Simulation summary

PBEsol on r2SCAN+rVV10 geometries gives a free-standing (101) film of 8 cation layers cut from polar orthorhombic (Pca21) HfO2 (polar axis c, with 3 × (O replaced by 2 F) on each face per 36 Å² cell) (remark: not checked against measurements; it may have no barrier to the lower form; only metastable) a vacuum level at the polarization's positive face minus that at its negative face of -1.45 eV.
r2SCAN on r2SCAN+rVV10 geometries gives a slab model of the orthorhombic Pca21 ZrO₂ (101) surface (free-standing, 12 cation layers) (c-axis polarization, 37 Å² cell, 3 H₂O added to each surface, 1 H⁺ relocated from the positively poled to the negatively poled surface) (remark: not checked against measurements; sensitive to the arrangement of H) a vacuum level at the polarization's positive face minus that at its negative face of 0.14 eV.
LDA on r2SCAN+rVV10 geometries predicts that free-standing wz-AlN(0001) (bulk space group P6_3mc, thickness of 6 cation layers) (2×2 supercell, 3 NH₂⁻ adsorbed on the positive surface and as many H⁺ on the negative surface per 33 Å² cell) (remark: not checked against measurements; sensitive to the arrangement of H) has a vacuum level at the polarization's positive face minus that at its negative face of 1.46 eV.
PBEsol on r2SCAN+rVV10 geometries predicts that a slab model of the orthorhombic Pca21 Hf₀.₅Zr₀.₅O₂ (011) surface (free-standing, 8 cation layers) (P ∥ c, alternating Hf/Zr planes, 2 H₂O(ads) per face and 1 H⁺ moved (P+ face → P− face) per 37 Å²) (remark: not checked against measurements; sensitive to the arrangement of H) has a vacuum level at the polarization's positive face minus that at its negative face of 1.24 eV.
HSE06 on r2SCAN+rVV10 geometries predicts that free-standing wz-GaN(0001) (bulk space group P6_3mc, thickness of 3 cation layers) (2×2 supercell, 3 OH⁻ adsorbed on the positive surface and as many H⁺ on the negative surface per 35 Å² cell) (remark: not checked against measurements; sensitive to the arrangement of H) has a vacuum level at the polarization's positive face minus that at its negative face of 2.52 eV.